Calculated properties

compound & symmetry & case & theory & remark & result \\
\hline
polar orthorhombic (Pca21) ZrO2 & - & (111) film at -2% biaxial strain, uniform polarization reversal through the tetragonal structure & r2SCAN+rVV10 & - & mean anion–cation relative displacement 0.607 Å; effective charge of an anion over its travel -1.98 e \\
reaction in water in which HO$_2$⁻ oxidizes the Si-H bond of Si(SiH$_3$)(SnH$_3$)(OH)-H (a molecular model of SiGeSn) & - & 3 further explicit waters, etchant at 1 mol/L, multistep oxidation & LC-ωPBE-D3(BJ)/SMD//B3LYP-D4 & this method missed its lab check; the change with temperature is unreliable & log10 of the Eyring rate constant per bond (s⁻¹) at 80 °C and 1 M etchant -1.7 \\
diamond cubic Si & Fd-3m & Pt on Si's site next to interstitial H, charge -1, C1 but nearly Cs symmetry, local vibrational mode: the 3rd highest of 3, a bend or wag of H across its bond to Pt & r2SCAN meta-GGA & the ground state's spin is unsure & proportion of the vibrational mode's kinetic energy localised on the hydrogen of the defect 0.86; fraction of the mode's kinetic energy on a nearby Si atom 0.06; displacement angle θ relative to ⟨110⟩ (defect H) 8 ° \\
GaAs (F-43m) with Be replacing 1.56% of the Ga atoms (3.4×10²⁰ cm⁻³) & - & periodic array of neutral dopants, at the undoped r2SCAN lattice, no spin-orbit coupling & LAK on r2SCAN geometries & not checked against measurements & hole–dopant coupling strength (RMS matrix element × cell volume, Δk = 0.48 Å⁻¹, 0.20 eV from the VBM) 23 eV Å³ \\
second transition state in the aqueous cleavage of the Si-Si bond of Si(OH)3-SiH3 (a cluster model of silicon) by water & - & 3 further explicit waters, in pure water, associative path; at this point: Si-Si breaks and H transfer & ωB97M-V/SMD//B3LYP-D4 & - & Wiberg bond index (WBI) for the Si-Si bond to the departing group 0.30; IAO-derived charge of the silicon center 1.83 e; IAO atomic charge on the departing Si atom -0.22 e \\
gas-phase bond fission of SiOCl(OH) yielding SiO(OH) + Cl & - & - & ωB97M-V//ωB97X-D3(BJ) & not checked against measurements & bond dissociation energy D_0 4.53 eV \\
(0001)-oriented Ru surface carrying 25% of a monolayer of O in hcp hollows with 2×2 ordering & - & reaction MoO2Cl2 → MoO2Cl* + Cl* (dissociative adsorption), 1.01 nm² cell & r2SCAN+rVV10 & this method missed its lab check on barriers; a barrierless path may exist; the path was followed in a higher electronic state & activation energy from the adsorbed state 0.37 eV; transition-state energy relative to the separated reactants -2.13 eV; activation energy of the reverse reaction 0.37 eV \\
clean TiN (100) facet & - & reaction MoOCl4 → MoOCl3* + Cl* at a full inhibitor layer of butylphosphonic acid (bound by BuPO3H2 → PC4H10O3* + ½ H2; 5.6 per nm²), less one molecule per cell,, 1.78 nm² cell & r2SCAN+rVV10 & not checked against measurements; from a constrained structure, not a true saddle; its electronic state is in doubt; the adsorbed precursor is ionized, so this holds only at about one per cell & activation barrier from the adsorbed state 0.57 eV \\
amorphous Si$_3$N$_4$ surface with 4.3 NH$_2$ nm⁻² and 4.3 NH nm⁻² & - & (2,4-dimethylpentadienyl)(ethylcyclopentadienyl)ruthenium adsorbed, 1.16 nm² cell & HSE06-D3(BJ)//r2SCAN+rVV10 & not checked against measurements; one patch of a glass that a learned potential made; the slab has a lower form & molecular adsorption energy (negative if bound) -1.09 eV \\
splitting of CCCCC* into CCC* + C2* on the mixed aluminum/iridium-terminated IrAl(110) surface & - & - & r2SCAN+rVV10//rev-vdW-DF2 & not checked against measurements & energy change of the surface reaction, each species adsorbed on its own -0.25 eV \\
amorphous SiO$_2$ with 4.1 OH per 100 Å² of surface & - & reaction O-H* + Ru(chd)(CO)3 → O-Ru(CO)3(chd·H)* (Ru(chd)(CO)3 = tricarbonyl(1,3-cyclohexadiene)ruthenium) at a full inhibitor layer of bis(dimethylamino)dimethylsilane (bound by SiMe2(NMe2)2 + H* → SiC4H12N* + C2H7N; 2.1 per nm²), less one molecule per cell,, 1.45 nm² cell & HSE06-D3(BJ)//r2SCAN+rVV10 & not checked against measurements; one patch of a glass that a learned potential made; the reference layer relaxed to a lower form; the slab has a lower form & energy change of reaction from isolated reactants to adsorbed products -0.06 eV \\
clean W(110) & - & methanethiol adsorbed, 1.13 nm² cell & r2SCAN+rVV10 & - & minimum S(molecule)–W(surface) distance 2.42 Å; Q$_{Bader}$(adsorbate) -0.20 e \\
surface reaction TiCl4(ads) + AlCl2(ads) → AlCl3(ads) + TiCl3(ads) on Al-terminated Al3Ti(110) & - & - & harmonic transition-state theory on rev-vdW-DF2 & this method missed its lab check on barriers & common logarithm of the rate constant of the forward reaction in s⁻¹ per site, at 200 °C and unit coverages 8.5; common logarithm of the rate constant of the forward reaction in s⁻¹ per site, at 300 °C and unit coverages 9.2; common logarithm of the rate constant of the forward reaction in s⁻¹ per site, at 400 °C and unit coverages 9.7; common logarithm of the rate constant of the back reaction in s⁻¹ per site, at 300 °C and unit coverages 10.6 \\
the gas-phase reaction TeCl(NiPr2) → TeCl + NiPr2 & - & - & a collision-limit estimate on r2SCAN-D4//PBE0-D3(BJ) & not checked against measurements; spin-orbit coupling is treated only roughly & upper-bound log10 k(p→∞) at 200 °C, with k in s⁻¹ -0.5; upper-bound log10 k(p→∞) at 300 °C, with k in s⁻¹ 2.9; upper-bound log10 k(p→∞) at 400 °C, with k in s⁻¹ 5.2 \\
exchange reaction AlF$_3$(g) + AlH$_3$(g) → AlHF$_2$(g) + AlH$_2$F(g) & - & - & ωB97X-D3(BJ) & - & S(products) − S(reactants) at 298 K and 1 bar 20.8 J/(mol K); zero-point energy correction to the reaction enthalpy 2.3 kJ mol⁻¹ \\
orthorhombic HfO$_2$(100) slab supported on non-crystalline Al$_2$O$_3$ & - & Hf atom (bonded to 7 O at 2.04 to 2.26 Å; 6.4 Å into the orthorhombic HfO2 from the interface) in a stack & r2SCAN ΔSCF on HSE06 geometries & atoms' shifts narrowly missed their lab check; one small model of the interface; the frozen core made Hf's shifts 21% too large in test molecules & Hf 4f core-electron binding-energy shift ΔE$_b$ against the site-averaged value inside orthorhombic HfO$_2$ -0.10 eV \\
splitting of adsorbed SiI$_3$N(C(CH$_3$)(NCH$_3$))(CH$_3$) into surface-bound SiI$_3$ and N,N'-dimethylacetamidinate fragments on the CoSi$_2$(111) face terminated by silicon & - & Me-amd: N,N'-dimethylacetamidinate & RPBE//rev-vdW-DF2 & a lower, chelated state may have been missed; only an estimate, as no saddle converged; the reactant is unbound in this method, so this means little & forward barrier E$_a$,fwd, referenced to the adsorbed reactant 1.12 eV \\
molybdenum–silver neutral-atom pair in isolation & - & lowest electronic state found, positive if the Ag end is positive & scalar-relativistic r2SCAN & - & dipole moment at a separation of 0.3 Å -2.33 D; dipole moment at a separation of 0.35 Å -6.23 D; dipole moment at a separation of 0.4 Å -1.81 D; dipole moment at a separation of 0.45 Å -1.97 D; dipole moment at a separation of 0.5 Å -3.02 D; dipole moment at a separation of 0.6 Å -4.18 D \\
one excess H2O in molecular or dissociated (2 OH) form in a-InGaZnO$_4$ generated by melt quenching at 3 K/ps & - & at a site beside a void where it rests at charge 0 as two hydroxyls, with O bonded to Ga at 1.90 Å, In at 2.29 Å, and O bonded to Ga at 1.99 Å, Ga at 2.05 Å, Zn at 2.21 Å & DD-PBE0 & a learned potential made the glass; not checked against measurements, and a related check on crystals missed; one site in one model & E$_{2OH}$ − E$_{molecule}$ -0.41 eV \\
amorphous In-Zn-O with In:Zn = 1:1 & - & O atom (of a hydroxyl; neighbours In at 2.09 Å (which has 5 O), Zn at 2.21 Å (5 O), In at 2.24 Å (6 O); H at 1.005 Å; 1.0 Å from the defect) at interstitial H (charge +1; as a hydroxyl; nearest metals In at 2.5 Å, In at 2.7 Å, In at 2.7 Å, Zn at 2.8 Å and Zn at 2.9 Å), 1 eV broadening, energy scale calibrated to ZnO's measured peak & r2SCAN with half a core hole & such values missed their lab check; a learned potential made the glass; includes a lasting rearrangement of the glass & oxygen K-edge XAS onset (0.25 Mb cross-section threshold) 533.06 eV; O K-edge absorption centroid position in the 528–548 eV window 539.92 eV; energy position of peak 1 of 2 in the O K-edge X-ray absorption near-edge structure 536.6 eV; photon energy of O K-edge absorption peak 2 of 2 541.1 eV \\
a 2-atom Rh cluster on bare RuAl(110) & - & unreacted with the surface & DFT (PBEsol) & the same calculation in r2SCAN+rVV10 missed its lab check & energy of the heaped or upright form less the flat-lying form 3.31 eV \\
a shorted capacitor of tetragonal (P4mm) BaTiO3 (001) between V(001) electrodes & - & 17 cation planes thick, ending in BaO, bcc V strained to fit the film, abrupt single-domain model, polarity named as it started & r2SCAN+rVV10 & not checked against measurements; the electrode is strained by up to 5.9%; the film lost most of its polarization as it relaxed & mid-film strain along the film normal, referenced to bulk with identical in-plane lattice constants -0.9 % \\
the reaction AlH2(acac)* → AlH(acac)* + H* on Al/Sc-terminated Al3Sc(111) & - & acac: acetylacetonate & r2SCAN+rVV10//rev-vdW-DF2 & this method puts whole depositions too far uphill & energy change of the surface reaction, each species adsorbed on its own -0.33 eV \\
a shorted capacitor of wurtzite Al0.75Sc0.25N (0001) between Mo(110) electrodes & - & 8 cation planes thick, ordered alloy with zigzag chains of the rarer cation, bcc Mo strained to fit the film, abrupt single-domain model & PBEsol on r2SCAN+rVV10 geometries & the same calculation in r2SCAN+rVV10 missed its lab check; the electrode is strained by up to 6.3%; includes any change in the interface's bonding & electron barrier change ΔΦ$_n$ upon polarization switching (away from the electrode minus toward it) -0.74 eV \\
interstitial O$_2$ molecule in a-InGaZnO of composition In:Ga:Zn = 4:1:1 & - & at a site beside a void where it rests at charge 0 as a triplet O2 molecule, with O bonded to no metal, and O bonded to no metal, Fermi level at the conduction band minimum, against O2 gas & HSE06 (relaxed in HSE06) & a learned potential made the glass; not checked against measurements, and a related check on crystals missed; without dispersion; one site in one model & defect formation energy E^f[X^q] for q = 0 1.17 eV; defect formation energy E^f[X^q] for q = -1 0.73 eV; defect formation energy E^f[X^q] for q = -2 0.04 eV \\
surface of amorphous HfO$_2$, initially clean, on which O atoms at an areal density of 0.8 nm⁻² have each been replaced with 2 Br & - & reaction O(surface) + Br2(g) → 2 Br(surface) + 1/2 O2(g), 1.20 nm² cell & RPBE//r2SCAN+rVV10 & not checked against measurements; one patch of a glass that a learned potential made & integral reaction energy at this coverage, averaged from zero coverage -0.34 eV \\
the aqueous half-reaction [CeCl(H2O)7]³⁺ + e⁻ ⇌ [CeCl(H2O)7]²⁺ & - & - & ωB97M-V/C-PCM//B3LYP-D4 with no outer waters and a literature proton hydration energy & the same calculation in ωB97M-V/SMD missed its lab check & E° vs SHE 3.26 V \\
gas-phase reaction GeMe3(acac) → GeMe3 + acac & - & acac: acetylacetonato & a collision-limit estimate on ωB97M-V//PBE0-D3(BJ) & not checked against measurements & upper-bound log10 k(p→∞) at 200 °C, with k in s⁻¹ -15.9; upper-bound log10 k(p→∞) at 300 °C, with k in s⁻¹ -9.6; upper-bound log10 k(p→∞) at 400 °C, with k in s⁻¹ -5.2 \\
adsorbate-free TiN(100) paired with non-crystalline SiO$_2$ bearing 4.1 OH per square nanometre & - & initial uptake of MoO2Br2 after the inhibitor (dimethylamino)trimethylsilane (100 Pa; a layer with a one-molecule gap in each cell wherever it stays), precursor at 10 Pa & transition-state theory on rev-vdW-DF2//r2SCAN+rVV10 (no better than guessing on published processes) & this method missed its lab check on sticking probabilities; first steps on ideal surfaces, not a film's selectivity; one patch of a glass that a learned potential made; the slab has a lower form; this approach missed its lab check on selectivity & base-10 logarithm of the TiN(100)-to-SiO$_2$ uptake rate ratio at 250 °C 8.0 \\
substitutional C at the Ti site 1.3 Å below the Al-terminated γ-TiAl(110) surface & - & indices of the four-atom cell, C relaxes off the site & RPBE on rescaled rev-vdW-DF2 geometries & the same calculation in rev-vdW-DF2 missed its lab check on pure metals; metastable, as a structure with a displaced host atom lies lower & ΔE$_{sub}$ for C replacing Ti, with μ(C) = E(CH$_4$, gas) − 2 E(H$_2$, gas) and μ(Ti) = E(solid Ti) per atom 3.18 eV; energy change on moving the impurity to this site from an equivalent site 4.2 Å below the surface 0.28 eV \\
amorphous 1:4:1 indium-gallium-zinc oxide & - & O atom (bonded to 2 Ga and 1 Zn; 3.22 Å from the defect) at interstitial H (charge +1; as a hydroxyl; nearest metals In at 2.4 Å, Ga at 2.5 Å, Ga at 2.6 Å, Ga at 2.8 Å and Ga at 3.0 Å) & r2SCAN meta-GGA & not checked against measurements; a learned potential made the glass; without the cell's charged background, about 0.2 eV higher per unit of positive charge; with the core hole its sign may differ & initial-state oxygen 1s core-electron binding energy minus its mean value in the film without defects 0.23 eV; initial-state O 1s core-level binding energy shift relative to the same atom in the defect-free structure 0.18 eV \\
gas-phase dissociative electron attachment e⁻ + ZrMe(OMe) → ZrMe + OCH3⁻ & - & - & ωB97M-V//ωB97X-D3(BJ) & not checked against measurements; a ground state's spin is unsure & reaction threshold energy from thermochemistry at 0 K 3.41 eV \\